formula, space group, case, functional, density of states within about 0.4 eV of the Fermi level [states/eV per atom]
Nb2Mo2S5Se3, P3m1, at 3 gigapascals, r2SCAN+D3(BJ), 0.475